{"formula": "luzonite Al0.25Ga0.75As", "xc": "PET-OMat-S+D3(BJ) (machine-learned potential)", "transverse speed of sound in a polycrystal [km/s]": 2.860, "elastic Debye temperature [K]": 333.1}
{"formula": "ordered Hg0.25Zn0.75Te0.5Se0.5", "sg": "Cm", "xc": "Stillinger-Weber (force field)", "transverse speed of sound in a polycrystal [km/s]": 2.033, "elastic Debye temperature [K]": 226.8}
{"formula": "Pd2Ni3Ir3Si8", "sg": "Cm", "xc": "r²SCAN", "density of states within about 0.4 eV of the Fermi level [states/eV per atom]": 0.261, "energy of mixing from PdNi3Si4 and PdIr3Si4 in the Pm structure [meV/atom]": -8.551}
{"formula": "β-Mg2P2O7", "sg": "C2/m", "case": "neutral Mg vacancy, 33-atom cell", "xc": "PW91", "net spin moment of the cell [μB]": 2, "largest spin moment on one atom [μB]": 0.199}
{"formula": "MoSi2-type Al2Fe", "case": "(100) surface plane, film thickness 4.5 Å", "xc": "GGA-PBEsol", "remark": "doubtful", "surface energy [J/m²]": 2.77}
{"formula": "ordered Hf0.5Zr0.5N", "sg": "P-6m2", "case": "(11-20) surface plane, film thickness 4.7 Å", "xc": "GGA-PBEsol", "density of states within about 0.2 eV of the Fermi level [states/eV per atom]": 0.649}
{"formula": "trigonal NbLiO3", "case": "(11-20) surface plane, film thickness 5.1 Å", "xc": "GGA-PBE", "electron affinity [eV]": 2.80, "experimental value": "NbLiO3 (R3c): electron affinity 1.5 eV"}
{"formula": "AlB2-type NbB2", "sg": "P6/mmm", "case": "(11-20) surface, 6.2 Å film", "xc": "GGA-PBEsol", "surface energy [J/m²]": 2.98}
{"formula": "As2Se3", "case": "As_Se^{0} (site 1 of 2) in a sheet, 30-atom simulation cell", "xc": "HSE06@PBE", "calculated widest gap near the Fermi level [eV]": 0.978, "calculated gap between filled and empty levels [eV]": 0.923, "net spin moment of the cell [μB]": 1, "largest spin moment on one atom [μB]": 0.219}
{"formula": "MgHgSeTe", "sg": "R3m", "case": "(11-20) surface, 8.9 Å film", "xc": "WC", "remark": "doubtful: it includes the strain energy of another functional's geometry", "surface energy [J/m²]": 0.27}
{"formula": "zinc-blende GaAs", "sg": "F-43m", "case": "(110) surface plane, film thickness 8.1 Å", "xc": "SCAN", "electron affinity [eV]": 3.91, "experimental value": "electron affinity 4.07 eV (single crystal, (110) face, photoelectric threshold minus gap)"}
{"formula": "Mg2AsCl", "sg": "R3m", "case": "(11-20) surface plane, film thickness 6.5 Å", "xc": "LAK", "electron affinity [eV]": 3.68}
{"formula": "SnHfS4", "sg": "Imma", "case": "(110) surface plane, film thickness 10.3 Å", "xc": "GGA-PBEsol", "electron affinity [eV]": 5.09}
{"formula": "ZrSiSe", "sg": "P4/nmm", "case": "(101) surface, 13.2 Å film", "xc": "MACE-MPA-0+D3(BJ) (machine-learned potential)", "surface energy [J/m²]": 1.70}
{"formula": "Hg3Cd3S3TeSe2", "sg": "P31m", "xc": "GGA-PBEsol", "lattice constant a [Å]": 7.416, "lattice constant c [Å]": 6.995, "density [g/cm³]": 6.583, "mean distance to the nearest neighbour [Å]": 2.578, "shortest distance between two atoms [Å]": 2.529}
{"formula": "Pd2Si", "sg": "Pnma", "case": "V_Si^{0}, 24-atom supercell, Pd-rich conditions", "xc": "r²SCAN", "formation energy [eV]": -0.07}
{"formula": "HPbOCl", "sg": "C2/m", "case": "sheet, 2-layer", "xc": "PBE0@PBE", "electron affinity [eV]": 2.42}
{"formula": "SnTiBa2O6", "sg": "P4mm", "case": "Bi_Sn, 1 of 4 replaced", "xc": "vdW-DF-cx", "remark": "doubtful: it includes the strain energy of another functional's geometry", "substitution energy [eV]": 2.97}
{"formula": "high-temperature clinoenstatite (MgSiO3)", "xc": "HSE06@PBE", "calculated band gap [eV]": 6.59, "experimental value": "MgSiO3 (enstatite, Pbca): band gap 8.8 eV (300 K, normal-incidence specular reflectance)"}
{"formula": "L21 Mn2VSi", "case": "(110) surface plane, film thickness 7.9 Å", "xc": "GGA-PBE", "remark": "doubtful", "density of states within about 0.2 eV of the Fermi level [states/eV per atom]": 0.654, "spin polarisation near the Fermi level [%]": -30.18, "largest spin moment on one atom [μB]": 2.007}
{"formula": "AgPt3Au2", "sg": "C2", "xc": "GGA-PBEsol", "volume [Å³ per atom]": 15.9}
{"formula": "NbZr3C4", "sg": "R-3m", "xc": "GGA-PBE", "density of states within about 0.4 eV of the Fermi level [states/eV per atom]": 0.251}
{"formula": "ordered Si0.5Sn0.5", "sg": "Imm2", "case": "(010) surface plane, H-terminated 8.4 Å slab", "xc": "LDA", "electron affinity [eV]": 4.07}
{"formula": "MnS", "sg": "Fm-3m", "case": "(001) surface plane, film thickness 12.4 Å", "xc": "LDA", "remark": "not the ground state", "work function [eV]": 4.34}